Computed values

Crystal & Symmetry & Theory & Remark & Highest zone-center phonon [cm-1] \\
\hline
Zr4SnC2Sb & P-6m2 & PET-OMat-S (machine-learned potential) & without LO-TO splitting & 542 \\
Fr2HgF2Cl2 & I4/mmm & PBEsol & without LO-TO splitting & 257 \\
orthorhombic V3Ru5 & Pbam & MACE-MPA-0 (machine-learned potential) & without LO-TO splitting & 255 \\
tetragonal Ti5Ru4Cu & P4/m & PET-MAD-S 1.6 (machine-learned potential) & without LO-TO splitting & 294 \\